Computed values

trigonal Sn4Pt3Pd (#164), (10-10) surface plane by r2SCAN → work function 4.47 eV
tetragonal Ga4Cd2Cu5Na (#127), (001) surface plane by r2SCAN → work function 3.69 eV
orthorhombic Ti5ScN3 (#74), (103) surface plane by r2SCAN → work function 3.13 eV
hexagonal Ti8P9 (#194), (10-12) surface plane by r2SCAN → work function 4.42 eV
rhombohedral Nb2TaC2 (#166), (01-18) surface plane by r2SCAN → work function 3.57 eV
LaPd4Al (P4/mmm), (113) surface by r2SCAN → work function 3.91 eV
orthorhombic CuZr3N (#63), (130) surface plane by r2SCAN → work function 3.70 eV
tetragonal AuFe (#129), (101) surface plane by r2SCAN → work function 4.30 eV